Q: What does RPBE-D3//r²SCAN+rVV10 give for trimethylsiloxy-functionalized α-cristobalite SiO2(101) (2.4 OSiMe3 and 2.4 OH per nm²) with adsorbed GeCl4 (molecular adsorbate, areal density 0.61 nm⁻²) (remark: not checked against measurements; distant slab atoms move, so it may depend on the cell's size; one of several forms of this termination)?
A: The adsorption energy, negative when adsorption is favourable is -0.39 eV.